Calculated properties

Task: estimate the r²SCAN+rVV10 result for an unsupported (001) nanosheet comprising 6 cationic layers of t-HfO₂ (P42/nmc) (top and bottom surfaces each with 1 additional O bonded as peroxide per 25 Å² in-plane cell, indices in the 3.6 × 3.6 × 5.2 Å basis) (remark: not checked against measurements; it may have no barrier to the lower form; only metastable).
Answer: effective coordination number in cation layer 1 (counted from the face with the higher vacuum level) 5.9, effective coordination number in cation layer 2 (counted from the face with the higher vacuum level) 6.3, effective coordination number in cation layer 3 (counted from the face with the higher vacuum level) 6.5, effective coordination number in cation layer 4 (counted from the face with the higher vacuum level) 6.5, effective coordination number in cation layer 5 (counted from the face with the higher vacuum level) 6.2 and effective coordination number in cation layer 6 (counted from the face with the higher vacuum level) 5.9